Calculations on Gd-doped tetragonal (P42/nmc) ZrO2 with Gd on 12.5% of cation sites and compensating vacancies on 3.12% of O sites (fully relaxed, single Zr28Gd4O62 SQS) with PBEsol (remark: the same calculation in r2SCAN+rVV10 missed its lab check; the cell is held, and may deform if free) yield a mean static permittivity (at fixed strain) of 37.4, a lowest principal static permittivity (at fixed strain) of 31.3, a middle principal static permittivity (at fixed strain) of 36.2 and a highest principal static permittivity (at fixed strain) of 44.8.

With HSE06, we obtain for polar orthorhombic (Pca21) ZrO2 with Ca on 3.12% of the cation sites and Ta on 6.25% of the cation sites (fully relaxed, single Zr29Ta2CaO64 SQS) a mean static permittivity (at fixed strain) of 25.2, a static permittivity along the long axis a (at fixed strain) of 21.3, a static permittivity along b (at fixed strain) of 27.6 and a static permittivity along the polar axis c (at fixed strain) of 26.6.